Computed values

| crystal | space group | system | theory | remark | result |
|---|---|---|---|---|---|
| α-dirubidium telluride | - | (0 1 0) surface, film thickness 11.0 Å | DFT-HSE06 | - | mean nearest-neighbour (NN) spacing 3.535 angstrom; slab thickness d between the centres of the outermost atoms 9.187 angstrom; minimum nearest-neighbour distance 3.486 angstrom |
| Ge8 Si7 Sn1 | P$\bar{4}$2m | - | vdW-DF | - | computed maximum bandgap in the neighbourhood of the Fermi energy 0.697 eV; computed energy gap between occupied and unoccupied states 0.697 eV |
| Sb4SSeTe4 | Cm | - | SevenNet-l3i5 (machine-learned potential) | doubtful: it includes the strain energy of another functional's geometry | formation enthalpy -0.14 eV atom⁻¹ |
| As1 Ba1 Cu1 | I4$_{1}$md | (1 0 0) surface, film thickness 4.4 Å | DFT-r2SCAN | - | mean nearest-neighbour (NN) spacing 2.596 angstrom; slab thickness d between the centres of the outermost atoms 3.887 angstrom; minimum nearest-neighbour distance 2.304 angstrom |
| Np1 O4 Se4 Th3 | I4mm | - | DFT-PBEsol | - | density ρ 9.958 g/cm³; mean nearest-neighbour (NN) spacing 2.591 angstrom; a-axis length 5.596 angstrom; unit-cell edge length c 13.98 angstrom; Np–neighbour distance averaged over the 4 closest atoms 2.340 angstrom; Th–neighbour distance averaged over the 4 closest atoms 2.384 angstrom |
| C1 Ga1 V2 | P6$_{3}$/mmc | sulfur replacing carbon ($\mathrm{S_{C}}$), on 1 of 8 sublattice sites | DFT-PBEsol | - | substitutional energy 1.26 eV |
| CdSnZn2Te4 | I-4 | (100) surface, 13.0 Å film | DFT-HSE06 | doubtful: the cells may differ in a second way, such as a distortion that only some of them made, so their differences needn't come from the stated change | ionization potential (IP) 5.33 eV |
| Al3 As1 Ga1 P3 | P3m1 | (11$\bar{2}$0) surface, film thickness 5.8 Å | DFT-r2SCAN | - | ionization potential (IP) 5.90 eV |
| Ca1 Mg1 P2 Se6 | - | neutral selenium vacancy ($\mathrm{V_{Se}}$) in a sheet, 30 atoms/cell | DFT-r2SCAN | doubtful | conduction band minimum below the vacuum level 4.01 eV |
| NbVO4 | Cmcm | - | DFT-HSE06 | - | max. atomic spin moment m$_{s}$ 1.853 Bohr magnetons |
| Al3 Nb1 Rh2 | P4/mmm | (1 1 0) surface, film thickness 6.2 Å | HSEsol+SOC | - | work function 4.51 eV |
| barium hexafluorostannate(001) | Fm-3m | 4.5 Å thick layer | DFT-HSE06 | - | computed band-gap energy 7.72 eV |
| tristrontium diphosphide (Sr$_{3}$P$_{2}$) | P$\bar{3}$m1 | neutral strontium vacancy ($\mathrm{V_{Sr}}$) (12-fold site), 30 atoms/cell | DFT-PBEsol | doubtful: the moment doesn't fit the electron count, so bands are partly filled on this k-mesh | computed maximum bandgap in the neighbourhood of the Fermi energy 0.630 eV; computed energy gap between occupied and unoccupied states 0.000 eV |
| N3 Ta1 Zn2 | Cmc2$_{1}$ | (1 0 0) surface, film thickness 9.7 Å | MACE-MPA-0 (machine-learned potential) | - | surface formation energy 0.90 J m⁻² |
| Mg11 Sc1 Zn1 | C2/m | - | MS1 | - | density of electronic states g(E) within roughly 0.4 eV on either side of the Fermi level 0.426 states/eV per atom |
| CuPbF6 | P-1 | neutral Pb-on-Cu antisite, 32-atom cell | r²SCAN0 | - | computed energy gap between occupied and unoccupied states 3.323 eV; total magnetization of the cell 3 Bohr magnetons; max. atomic spin moment m$_{s}$ 0.892 Bohr magnetons |